* the product complex of the gas-phase ligand exchange W(CH3)3F3 + Al(CH3)3 → W(CH3)4F2 + Al(CH3)2F, singlet: ωB97X-D3(BJ) length of the W–F bond that is cleaved in the reaction 2.20 Å, Mayer bond order for the tungsten–fluorine bond that undergoes cleavage in the reaction 0.33, length of the Al–C bond that is cleaved in the reaction 3.37 Å, Mayer bond order for the aluminum–carbon bond that undergoes cleavage in the reaction 0.00, tungsten–carbon distance for the bond that the reaction forms 2.11 Å, Mayer bond order for the tungsten–carbon bond established in the course of the reaction 1.21
* saddle point for the gas-phase WH(O)F$_{3}$ + SiH$_{4}$ → WH$_{2}$(O)F$_{2}$ + SiH$_{3}$F ligand-exchange reaction, on the singlet potential energy surface: ωB97X-V breaking tungsten–fluorine bond distance 2.09 Å, Mayer bond order for the W-F bond being cleaved 0.43, breaking silicon–hydrogen bond distance 1.65 Å, Mayer bond order for the Si-H bond being cleaved 0.50, distance between the W and H atoms of the bond being made 1.85 Å, W–H Mayer bond order (forming bond) 0.43
* gas-phase silyl group transfer between WOF$_{4}$ and SiH$_{2}$Cl$_{2}$ producing WO(SiHCl$_{2}$)F$_{3}$ and HF: ωB97X-D3(BJ) reacting W-F bond length in reactant 1 1.85 Å, Mayer bond order in reactant 1 of the W–F bond involved in the reaction 1.02, Hirshfeld atomic charge on tungsten in reactant 1 1.01 e, R_H–Si (reacting bond in reactant 2) 1.47 Å, MBO(H–Si) for the reacting bond in the second reactant 0.94
* gas-phase insertion TS for WF$_{6}$ + SiHCl → W(SiHClF)F$_{5}$, on the singlet potential energy surface: ωB97X-D3(BJ) breaking tungsten–fluorine bond distance 1.91 Å, Mayer bond order for the W-F bond being cleaved 0.81, distance between the W and Si atoms of the bond being made 3.30 Å, W–Si Mayer bond order (forming bond) 0.17, distance between the Si and F atoms of the bond being made 2.25 Å, Si–F Mayer bond order (forming bond) 0.19